Computed values

K2NiF4-type distrontium stannate [I4/mmm, #139] by GGA-PBEsol -> harmonic mean of the directional hole effective masses 1.311 m_0
TlO4Cl [F-43m], +1.5% biaxial strain in the (110) plane by r2SCAN meta-GGA (remark: doubtful) -> harmonic mean of the directional hole effective masses 3.458 m_0
ordered In0.5GaAl0.5O3 [Cm, #8] by GGA-PBE -> harmonic mean of the directional hole effective masses 3.008 m_0
AsGa2AlN4 [Pm, #6] by GGA-PBEsol (remark: doubtful) -> harmonic mean of the directional hole effective masses 0.891 m_0
Sc2In2YAlN6 [Cm] by GGA-PBE (remark: doubtful) -> harmonic mean of the directional hole effective masses 2.717 m_0
anatase (titania), at 9 gigapascals by GGA-PBEsol -> harmonic mean of the directional hole effective masses 1.374 m_0; vs measured: TiO2 (anatase, I41/amd) at ambient pressure: hole mass 0.8 m_e (298 K)
BiSbSeTe2 [Cm], +2% biaxial strain in the (001) plane by PBE+D3(BJ) (remark: doubtful: the gap is so narrow that the bands may be inverted) -> harmonic mean of the directional hole effective masses 0.116 m_0
ordered Cd0.25Hg0.25Zn0.5S [P3m1, #156], under biaxial strain of +1% in the (0001) plane by PBEsol+D3(BJ) -> harmonic mean of the directional hole effective masses 0.451 m_0, E(ε) − E(0) 1.453 meV atom⁻¹, average in-plane normal stress (+ tensile, − compressive) 1.052 GPa
ordered Sn0.625Ge0.375O [Cm, #8] by rev-vdW-DF2 (remark: doubtful: the cell's symmetry or starting geometry may have kept it from a lower structure) -> harmonic mean of the directional hole effective masses 1.107 m_0
ThPtSn [F-43m] by GGA-PBEsol (remark: doubtful) -> harmonic mean of the directional hole effective masses 0.323 m_0
ordered W0.5Mo0.5S0.5Te1.5 [P3m1, #156] by GGA-PBE (remark: doubtful: the gap is so narrow that the bands may be inverted) -> harmonic mean of the directional hole effective masses 1.155 m_0
HfLu2SiO7 [Cm, #8] by GGA-PBEsol (remark: doubtful) -> harmonic mean of the directional hole effective masses 1.539 m_0